Simulation summary

1. indium oxide (In2O3) (C2/m, no. 12): PBEsol+D3(BJ) me* 0.11 m₀ [lab value: In2O3 (Ia-3): electron mass = 0.3 m_e (crystalline)]
2. KNiO6I (P312, no. 149), +1.2% uniaxial strain along [0001]: HSE06 hybrid DFT onset of the high-absorption region (α ≥ 10/μm) 3.300 eV, reflectivity R(λ = 589 nm) 12.98 %, 589 nm refractive index 2.126, optical extinction coefficient at a wavelength of 589 nm 0.000, 193 nm refractive index 1.518, optical extinction coefficient at a wavelength of 193 nm 1.112
3. Ga3AlPAs3 (Pmm2, no. 25): HSE06 hybrid DFT calculated band gap Eg 1.8 eV
4. In5GaP3Sb3 (Pmm2, no. 25): HSE06 hybrid DFT calculated band gap Eg 0.4 eV
5. Na3Mn2BiO6 (C2/m): HSE06 hybrid DFT calculated minimum direct energy gap 2.421 eV, largest on-site spin moment 3.748 μ_B
6. Te2O2SeS (Pm, no. 6), -1% biaxial strain in the (001) plane: HSE06+D3 calculated band gap Eg 2.4 eV
7. CuIr7 (Fm-3m): DFT (PBEsol) maximum phonon frequency at Γ (simulation cell) 214.4 cm⁻¹, ν_VRH 0.279, vL (polycrystal) 5.329 km/s, transverse elastic wave velocity in the polycrystal 2.950 km/s, Debye temperature ΘD from the average sound velocity 407.7 K
8. Si3H12AlN (R3m, no. 160): DFT-LDA me* 1.04 m₀
9. NbCo3 intermetallic (R-3m, no. 166): optB86b-vdW (remark: doubtful: it includes the strain energy of another functional's geometry) formation energy -0.2 eV per atom [lab value: NbCo3 (phase not stated): formation enthalpy = -14.1 kcal/mol (298 K)]
10. Sr2Zn3Al5 (P-4m2): DFT (PBEsol) (remark: without LO-TO splitting) ω_max(Γ) 336 cm⁻¹
11. lead zinc selenide (Pb4ZnSe5) (R-3m, no. 166): PET-MAD-S 1.6 (machine-learned potential) C11 50.60 GPa, C12 62.65 GPa, C13 42.50 GPa, C33 81.79 GPa, C44 23.48 GPa
12. La4SbS7 (P-4m2, no. 115), on the lattice of La4AsS7: HISS N(E) within ~0.4 eV of EF 0.167 states/eV per atom